[r2SCAN meta-GGA] monoclinic Lu2Si2O7 (space group C2/m): vibrational free energy (50 K) = 83 meV/atom, vibrational free energy (100 K) = 82 meV/atom, vibrational free energy (200 K) = 73 meV/atom, vibrational free energy (298 K) = 59 meV/atom, vibrational free energy (600 K) = -19 meV/atom, vibrational free energy (1000 K) = -176 meV/atom
[r2SCAN meta-GGA] Y2Co3Al9 (space group Cmcm): vibrational free energy (50 K) = 46 meV/atom, vibrational free energy (100 K) = 45 meV/atom, vibrational free energy (200 K) = 34 meV/atom, vibrational free energy (298 K) = 14 meV/atom, vibrational free energy (600 K) = -88 meV/atom, vibrational free energy (1000 K) = -282 meV/atom
[r2SCAN meta-GGA] tetragonal La2NHTe (space group I-4m2): vibrational free energy (50 K) = 61 meV/atom, vibrational free energy (100 K) = 57 meV/atom, vibrational free energy (200 K) = 40 meV/atom, vibrational free energy (298 K) = 14 meV/atom, vibrational free energy (600 K) = -102 meV/atom, vibrational free energy (1000 K) = -310 meV/atom
[r2SCAN meta-GGA] trigonal In2Sc4O9 (space group P-3c1): vibrational free energy (50 K) = 65 meV/atom, vibrational free energy (100 K) = 64 meV/atom, vibrational free energy (200 K) = 57 meV/atom, vibrational free energy (298 K) = 42 meV/atom, vibrational free energy (600 K) = -40 meV/atom, vibrational free energy (1000 K) = -204 meV/atom
[r2SCAN+U] rhombohedral MnSiB2O6 (space group R-3): vibrational free energy (50 K) = 110 meV/atom, vibrational free energy (100 K) = 110 meV/atom, vibrational free energy (200 K) = 106 meV/atom, vibrational free energy (298 K) = 97 meV/atom, vibrational free energy (600 K) = 41 meV/atom, vibrational free energy (1000 K) = -81 meV/atom
[r2SCAN meta-GGA] alpha-V2Mg2O7: vibrational free energy (50 K) = 79 meV/atom, vibrational free energy (100 K) = 78 meV/atom, vibrational free energy (200 K) = 71 meV/atom, vibrational free energy (298 K) = 57 meV/atom, vibrational free energy (600 K) = -18 meV/atom, vibrational free energy (1000 K) = -171 meV/atom
[r2SCAN meta-GGA] CdBeS2 (space group P-4m2): vibrational free energy (50 K) = 49 meV/atom, vibrational free energy (100 K) = 46 meV/atom, vibrational free energy (200 K) = 33 meV/atom, vibrational free energy (298 K) = 11 meV/atom, vibrational free energy (600 K) = -97 meV/atom, vibrational free energy (1000 K) = -298 meV/atom
[r2SCAN meta-GGA] Ca3BN3 (space group P4/mmm): vibrational free energy (50 K) = 74 meV/atom, vibrational free energy (100 K) = 73 meV/atom, vibrational free energy (200 K) = 65 meV/atom, vibrational free energy (298 K) = 48 meV/atom, vibrational free energy (600 K) = -37 meV/atom, vibrational free energy (1000 K) = -204 meV/atom
[r2SCAN meta-GGA] hexagonal PdRb2F6 (space group P6_3mc): vibrational free energy (50 K) = 45 meV/atom, vibrational free energy (100 K) = 41 meV/atom, vibrational free energy (200 K) = 22 meV/atom, vibrational free energy (298 K) = -5 meV/atom, vibrational free energy (600 K) = -129 meV/atom, vibrational free energy (1000 K) = -351 meV/atom
[r2SCAN meta-GGA] monoclinic BaBr2·2H2O (space group C2/c): vibrational free energy (50 K) = 156 meV/atom, vibrational free energy (100 K) = 152 meV/atom, vibrational free energy (200 K) = 137 meV/atom, vibrational free energy (298 K) = 115 meV/atom, vibrational free energy (600 K) = 17 meV/atom, vibrational free energy (1000 K) = -160 meV/atom
[r2SCAN+U] rhombohedral NiTi3V2P6O24 (space group R3): vibrational free energy (50 K) = 92 meV/atom, vibrational free energy (100 K) = 91 meV/atom, vibrational free energy (200 K) = 85 meV/atom, vibrational free energy (298 K) = 72 meV/atom, vibrational free energy (600 K) = 2 meV/atom, vibrational free energy (1000 K) = -142 meV/atom
[r2SCAN+rVV10] trigonal SiH (space group P-3m1): vibrational free energy (50 K) = 133 meV/atom, vibrational free energy (100 K) = 132 meV/atom, vibrational free energy (200 K) = 124 meV/atom, vibrational free energy (298 K) = 112 meV/atom, vibrational free energy (600 K) = 46 meV/atom, vibrational free energy (1000 K) = -88 meV/atom
[r2SCAN+U+rVV10] monoclinic Ni(H2PO4)2·2H2O (space group P2_1/c): vibrational free energy (50 K) = 174 meV/atom, vibrational free energy (100 K) = 173 meV/atom, vibrational free energy (200 K) = 167 meV/atom, vibrational free energy (298 K) = 157 meV/atom, vibrational free energy (600 K) = 102 meV/atom, vibrational free energy (1000 K) = -12 meV/atom
[r2SCAN meta-GGA] monoclinic Al2Mg2CaN4 (space group Cm): vibrational free energy (50 K) = 80 meV/atom, vibrational free energy (100 K) = 79 meV/atom, vibrational free energy (200 K) = 74 meV/atom, vibrational free energy (298 K) = 62 meV/atom, vibrational free energy (600 K) = -7 meV/atom, vibrational free energy (1000 K) = -152 meV/atom
[r2SCAN+U] tetragonal FeBiO4 (space group I4_1md): vibrational free energy (50 K) = 63 meV/atom, vibrational free energy (100 K) = 61 meV/atom, vibrational free energy (200 K) = 52 meV/atom, vibrational free energy (298 K) = 35 meV/atom, vibrational free energy (600 K) = -54 meV/atom, vibrational free energy (1000 K) = -228 meV/atom
[r2SCAN meta-GGA] monoclinic Mo2InBi3O12 (space group C2/c): vibrational free energy (50 K) = 61 meV/atom, vibrational free energy (100 K) = 58 meV/atom, vibrational free energy (200 K) = 45 meV/atom, vibrational free energy (298 K) = 23 meV/atom, vibrational free energy (600 K) = -79 meV/atom, vibrational free energy (1000 K) = -270 meV/atom
[r2SCAN meta-GGA] CaF2 (space group Pnma): vibrational free energy (50 K) = 47 meV/atom, vibrational free energy (100 K) = 46 meV/atom, vibrational free energy (200 K) = 35 meV/atom, vibrational free energy (298 K) = 15 meV/atom, vibrational free energy (600 K) = -87 meV/atom, vibrational free energy (1000 K) = -279 meV/atom
[r2SCAN+rVV10] orthorhombic CsPSeS2 (space group Immm): vibrational free energy (50 K) = 37 meV/atom, vibrational free energy (100 K) = 30 meV/atom, vibrational free energy (200 K) = 7 meV/atom, vibrational free energy (298 K) = -26 meV/atom, vibrational free energy (600 K) = -169 meV/atom, vibrational free energy (1000 K) = -417 meV/atom
[r2SCAN+rVV10] monoclinic HfPbTl2S4 (space group C2/c): vibrational free energy (50 K) = 24 meV/atom, vibrational free energy (100 K) = 16 meV/atom, vibrational free energy (200 K) = -11 meV/atom, vibrational free energy (298 K) = -50 meV/atom, vibrational free energy (600 K) = -212 meV/atom, vibrational free energy (1000 K) = -487 meV/atom
[r2SCAN+U] orthorhombic WPO5 (space group P2_12_12_1): vibrational free energy (50 K) = 88 meV/atom, vibrational free energy (100 K) = 87 meV/atom, vibrational free energy (200 K) = 79 meV/atom, vibrational free energy (298 K) = 65 meV/atom, vibrational free energy (600 K) = -10 meV/atom, vibrational free energy (1000 K) = -161 meV/atom
[r2SCAN+U] pyrochlore Mn2Tl2O7: vibrational free energy (50 K) = 65 meV/atom, vibrational free energy (100 K) = 63 meV/atom, vibrational free energy (200 K) = 53 meV/atom, vibrational free energy (298 K) = 35 meV/atom, vibrational free energy (600 K) = -55 meV/atom, vibrational free energy (1000 K) = -229 meV/atom
[r2SCAN meta-GGA] Cs2LiNd(BO3)2 (space group Pbcm): vibrational free energy (50 K) = 80 meV/atom, vibrational free energy (100 K) = 76 meV/atom, vibrational free energy (200 K) = 63 meV/atom, vibrational free energy (298 K) = 42 meV/atom, vibrational free energy (600 K) = -55 meV/atom, vibrational free energy (1000 K) = -236 meV/atom
[r2SCAN meta-GGA] β-La2WO6 (space group P212121): vibrational free energy (50 K) = 60 meV/atom, vibrational free energy (100 K) = 58 meV/atom, vibrational free energy (200 K) = 46 meV/atom, vibrational free energy (298 K) = 27 meV/atom, vibrational free energy (600 K) = -71 meV/atom, vibrational free energy (1000 K) = -256 meV/atom
[r2SCAN+rVV10] tellurite (TeO2): vibrational free energy (50 K) = 64 meV/atom, vibrational free energy (100 K) = 62 meV/atom, vibrational free energy (200 K) = 50 meV/atom, vibrational free energy (298 K) = 31 meV/atom, vibrational free energy (600 K) = -65 meV/atom, vibrational free energy (1000 K) = -247 meV/atom
[r2SCAN+rVV10] orthorhombic SnBa2Sb2 (space group Cmc2_1): vibrational free energy (50 K) = 15 meV/atom, vibrational free energy (100 K) = 6 meV/atom, vibrational free energy (200 K) = -27 meV/atom, vibrational free energy (298 K) = -72 meV/atom, vibrational free energy (600 K) = -255 meV/atom, vibrational free energy (1000 K) = -557 meV/atom
[r2SCAN meta-GGA] GaSnO(BO3) (space group Pnma): vibrational free energy (50 K) = 87 meV/atom, vibrational free energy (100 K) = 85 meV/atom, vibrational free energy (200 K) = 77 meV/atom, vibrational free energy (298 K) = 62 meV/atom, vibrational free energy (600 K) = -15 meV/atom, vibrational free energy (1000 K) = -170 meV/atom
[r2SCAN+rVV10] monoclinic LiNO2·H2O (space group P2_1/c): vibrational free energy (50 K) = 153 meV/atom, vibrational free energy (100 K) = 151 meV/atom, vibrational free energy (200 K) = 143 meV/atom, vibrational free energy (298 K) = 129 meV/atom, vibrational free energy (600 K) = 60 meV/atom, vibrational free energy (1000 K) = -76 meV/atom
[r2SCAN meta-GGA] orthorhombic CrMgO4 (space group Cmcm): vibrational free energy (50 K) = 81 meV/atom, vibrational free energy (100 K) = 80 meV/atom, vibrational free energy (200 K) = 72 meV/atom, vibrational free energy (298 K) = 58 meV/atom, vibrational free energy (600 K) = -19 meV/atom, vibrational free energy (1000 K) = -174 meV/atom
[r2SCAN meta-GGA] Y3AgSiS7 (space group P63): vibrational free energy (50 K) = 40 meV/atom, vibrational free energy (100 K) = 37 meV/atom, vibrational free energy (200 K) = 22 meV/atom, vibrational free energy (298 K) = -4 meV/atom, vibrational free energy (600 K) = -123 meV/atom, vibrational free energy (1000 K) = -340 meV/atom
[r2SCAN meta-GGA] InAl2P3 (space group Cc): vibrational free energy (50 K) = 51 meV/atom, vibrational free energy (100 K) = 48 meV/atom, vibrational free energy (200 K) = 36 meV/atom, vibrational free energy (298 K) = 16 meV/atom, vibrational free energy (600 K) = -87 meV/atom, vibrational free energy (1000 K) = -280 meV/atom
[r2SCAN meta-GGA] orthorhombic GaLaO3 (space group Pnma): vibrational free energy (50 K) = 58 meV/atom, vibrational free energy (100 K) = 56 meV/atom, vibrational free energy (200 K) = 46 meV/atom, vibrational free energy (298 K) = 28 meV/atom, vibrational free energy (600 K) = -66 meV/atom, vibrational free energy (1000 K) = -247 meV/atom
[r2SCAN meta-GGA] tetragonal CrGaPtO6 (space group P4_2nm): vibrational free energy (50 K) = 76 meV/atom, vibrational free energy (100 K) = 76 meV/atom, vibrational free energy (200 K) = 69 meV/atom, vibrational free energy (298 K) = 57 meV/atom, vibrational free energy (600 K) = -16 meV/atom, vibrational free energy (1000 K) = -166 meV/atom